DFT results

Q: What does RPBE//r2SCAN+rVV10 give for the reaction O-AlEt2* + O3 → O-AlEt(OOOEt)* (oxidant's insertion; following O-H* + AlEt3 → O-AlEt2* + C2H6; the grafted Al is bonded to one O and one OH of the surface) on α-cristobalite SiO$_{2}$(101) terminated by 4.9 non-geminal single silanol groups per nm² (1.63 nm² surface cell) (remark: not checked against measurements; a barrierless path may exist; a lower path may exist; a spin crossing wasn't calculated; its electronic state is in doubt; one determinant describes ozone poorly)?
A: The E$_{TS}$ − E(separated reactants) is -0.75 eV and the activation energy of the reverse reaction is 2.15 eV.